| formula | space group | case | theory | remark | result | measured |
|---|---|---|---|---|---|---|
| Y11W12SiO48 | P1, no. 1 | - | r2SCAN+U | the magnetic order is undecided | largest atomic moment 0.81 μB; magnetisation 0.16 T; lead of parallel spins over the best other order 0.0 meV per magnetic atom | - |
| PdSn2 | P4/mbm, no. 127 | - | r2SCAN | - | bulk modulus 92 GPa | - |
| Li3Cu(SO4)2·2H2O | P1, no. 1 | - | r2SCAN | - | calculated band gap 3.1 eV | - |
| RbTaNb2O8 | Cmcm, no. 63 | - | r2SCAN+rVV10 | - | density 5.20 g/cm³; energy above competing phases 11 meV/atom; cohesive energy 6.72 eV/atom | - |
| CuReO4 (copper(I) perrhenate) | Cmcm, no. 63 | - | r2SCAN+U | - | net magnetic moment 0.0 μB/atom | - |
| CrMnFeAl3Si3 | C2/m, no. 12 | - | r2SCAN | - | shear modulus 150 GPa; Young's modulus 353 GPa | - |
| ordered ZnIn2Se3.75S0.25 | P1, no. 1 | - | G0W0 with spin-orbit coupling | - | calculated band gap 2.2 eV | - |
| tavorite-type iron fluorosulfate | C2/c, no. 15 | - | HSE06 | - | net magnetic moment 0.0 μB/atom | - |
| cubic strontium zirconate | - | - | r2SCAN | - | density 5.28 g/cm³; energy above competing phases 51 meV/atom; cohesive energy 6.73 eV/atom | density = 5.48 g/cm³ (cubic, theoretical density) |
| Ca3MgTe4 | I4/mmm, no. 139 | - | r2SCAN+rVV10 | - | calculated band gap 1.5 eV | - |
| MgHg3S4 | P-43m | - | HSE06 | - | calculated least direct gap 1.37 eV | - |
| SbSe2 | C2/m | - | r2SCAN+rVV10 | - | volume 29 Å³/atom | - |
| LaAlBr6 | P-1, no. 2 | - | r2SCAN | - | shear modulus 2 GPa; Young's modulus 6 GPa | - |
| LiTaTe2 | P6_3/mmc, no. 194 | (0001) slab | r2SCAN+rVV10 | - | ionization energy 2.3 eV | - |
| Hf3Tl2C2 | P-3m1, no. 164 | - | r2SCAN | - | shear modulus 69 GPa; Young's modulus 175 GPa | - |
| Zn2Be2TeSe3 | Pc | - | r2SCAN | - | shear modulus 38 GPa; Young's modulus 96 GPa | - |